First-principles data

We ran r2SCAN+rVV10 on Cs4CeY3S8 in R-3m and found that its magnetisation is 0.025 T.

We ran r2SCAN+rVV10 on NaLi2PuCl8 in P-1 and found that its magnetisation is 0.12 T.